Computed values

At the r2SCAN on r2SCAN+rVV10 geometries level, the adsorbed product of the step O-H* + O-AlMeCl* → (O)2AlCl* + CH4 (earlier: AlMe2Cl monomer binds at O-H and loses Me as CH4) on hydroxylated α-Al2O3(0001) (15.3 bridging OH/nm²) (coverage = 0.73/nm2) (remark: the product may have lower forms) shows an adsorbate-induced vacuum level shift relative to the adsorbate-free surface of 0.79 eV.